Simulation summary

GGA-PBE gives SiAs$_2$O$_7$ [P6$_3$/m, #176] (constrained to the SiP$_2$O$_7$ lattice) (remark: without LO-TO splitting) a top optical phonon of 1204 cm⁻¹.

DFT-LDA gives SnCdS2 [P4/mmm] (on the lattice of SnGeS2) (remark: doubtful) a mean Fermi velocity of 6.772 10⁵ m/s.

PBE+D3(BJ) gives TeSe$_{11}$ [C2, #5] ((001) biaxial strain, ε = -1.2%) a lattice constant a of 13.98 Å, a lattice constant b of 8.042 Å, a lattice constant c of 5.245 Å, a density of 5.611 g/cm³, a mean distance to the nearest neighbour of 2.470 Å and a shortest distance from Se to its first shell of neighbours of 2.443 Å.

LDA (VWN) predicts that WCoGe [P$\bar{6}$2m, #189] (without spin polarization) (remark: doubtful: it includes the strain energy of another functional's geometry) has an energy relative to the ferromagnetic start of -16.32 meV per Co atom.